DFT results

We ran DFT-r2SCAN on WVN₃ [Pca2₁] and found that its formation energy from the elements is -0.7 eV atom⁻¹.
When Fe₂BaS₄ [I422] is calculated with DFT-r2SCAN, the maximum on-site magnetic moment is 3.30 Bohr magnetons and the spontaneous magnetization is 0.00 T.
We ran DFT-r2SCAN on Al₂PdBaO₅ [P2₁/c] and found that its D_calc is 4.50 g/cm³, its decomposition energy ΔE_d (compound minus competing phases) is 63 meV atom⁻¹ and its cohesive energy is 5.71 eV atom⁻¹.
We ran r2SCAN+rVV10 on Ti2AsF [P4/mmm] and found that its total magnetic moment per atom is 0.0 μ_B/atom.
When BiInNa₂ [Fm3̄m] is calculated with r2SCAN+rVV10, the G-modulus is 21 GPa and the E-modulus is 51 GPa.
We ran DFT-r2SCAN on AuZrMg₂ [P3̄m1] and found that its formation energy from the elements is -0.3 eV atom⁻¹.
We ran DFT-r2SCAN on Ru₃CaSr₅H₁₈ [I4̄m2] and found that its total magnetic moment per atom is 0.0 μ_B/atom.
We ran PBEsol+DMFT at 600 K with a fixed double counting, paramagnetic on SnAlCr₂Ti₄ [P4̄m2] (double counting: fixed, bands: pbesol, kelvin: 600) and found that its DMFT spectral gap in the paramagnetic state is 0.0 eV, its m*/m_DFT from DMFT is 2.45, its DMFT-calculated electronic heat capacity coefficient per f.u. is 69.5 mJ/(mol K²), its DMFT persistent local moment is 1.72 Bohr magnetons and its DMFT instantaneous local magnetic moment is 2.75 Bohr magnetons.
We ran r2SCAN+U+rVV10 on FeBr₃ [R3̄c] and found that its largest altermagnetic splitting between spin-up and spin-down bands is 0.22 eV, its avg. altermagnetic splitting ΔE_avg is 0.035 eV and its energy of the lowest non-altermagnetic order relative to the lowest altermagnetic order is 33.2 meV per magnetic atom.
When Au₅Ru₃ [P3̄m1] is calculated with DFT-r2SCAN, the volume per atom is 16 Å³/atom.
We ran r2SCAN+U on Tc₄Cu₃CaO₁₂ [Im3̄] and found that its D_calc is 6.42 g/cm³ and its decomposition energy ΔE_d (compound minus competing phases) is -16 meV atom⁻¹.
When Cu₃YGe₂ [I4/mmm] is calculated with DFT-r2SCAN, the formation energy from the elements is -0.4 eV atom⁻¹.
We ran GW (G0W0@r2SCAN) on B₂O₃ [Pbcn] and found that its computed band gap is 12.1 eV. Experiment gives B2O3 (amorphous) an optical gap of 7.2 eV (UV absorption edge).
When OsPdS₃ [P1̄] is calculated with r2SCAN+rVV10, the formation energy from the elements is -0.4 eV atom⁻¹.
We ran DFT-r2SCAN on Zn3Mo2N4 [R3m] and found that its volume per atom is 11 Å³/atom.
When TiMn₂O₆ [P2₁] is calculated with DFT-r2SCAN, the volume per atom is 10 Å³/atom.